- Rb2TiI2Cl4 [I4/mmm]: r2SCAN+rVV10 Ti–Cl nearest-neighbor distance 2.33 Å, Ti–I nearest-neighbor distance 2.78 Å, Rb–Cl nearest-neighbor distance 3.69 Å
- trigonal MnAgTlBr6 [P312, no. 149]: r2SCAN+U+rVV10 Mn–Br nearest-neighbor distance 2.69 Å, Ag–Br nearest-neighbor distance 2.77 Å, Tl–Br nearest-neighbor distance 2.82 Å
- tetragonal Pt4Pd8La [I4/mmm, no. 139]: DFT (r2SCAN) Pd–Pt nearest-neighbor distance 2.64 Å, Pd–Pd nearest-neighbor distance 2.76 Å, La–Pd nearest-neighbor distance 3.16 Å
- cubic Co4NiCuSe8 [F-43m, no. 216]: DFT (r2SCAN) Ni–Se nearest-neighbor distance 2.30 Å, Cu–Se nearest-neighbor distance 2.34 Å, Co–Se nearest-neighbor distance 2.36 Å
- CuNiFeF6 [P42nm]: r2SCAN+U Cu–F nearest-neighbor distance 1.95 Å, Ni–F nearest-neighbor distance 1.96 Å, Fe–F nearest-neighbor distance 1.98 Å
- monoclinic PuLa2Li3Se6 [C2/m, no. 12]: r2SCAN+rVV10 Li–Se nearest-neighbor distance 2.82 Å, Pu–Se nearest-neighbor distance 2.92 Å, La–Se nearest-neighbor distance 2.99 Å
- CeFe2GeO6 [C2/m]: r2SCAN+U Ge–O nearest-neighbor distance 1.87 Å, Fe–O nearest-neighbor distance 1.94 Å, Ce–O nearest-neighbor distance 2.22 Å
- barentsite (Na7Al(CO3)2(HCO3)2F4): DFT (r2SCAN) H–O nearest-neighbor distance 1.03 Å, C–O nearest-neighbor distance 1.25 Å, Al–F nearest-neighbor distance 1.81 Å, Na–F nearest-neighbor distance 2.18 Å, Na–O nearest-neighbor distance 2.29 Å
- monoclinic Au4SrBa4 [C2/m, no. 12]: DFT (r2SCAN) Ba–Au nearest-neighbor distance 3.24 Å, Sr–Au nearest-neighbor distance 3.24 Å
- ZrNbMn2 [P4/mmm]: DFT (r2SCAN) Nb–Mn nearest-neighbor distance 2.88 Å, Zr–Mn nearest-neighbor distance 2.88 Å
- tetragonal BiSc2N [P4/nmm, no. 129]: DFT (r2SCAN) Sc–N nearest-neighbor distance 2.05 Å, Sc–Bi nearest-neighbor distance 3.01 Å
- monoclinic Pt3Ir3V2 [Pm, no. 6]: DFT (r2SCAN) V–Ir nearest-neighbor distance 2.66 Å, Ir–Pt nearest-neighbor distance 2.68 Å, Pt–Pt nearest-neighbor distance 2.69 Å, V–Pt nearest-neighbor distance 2.69 Å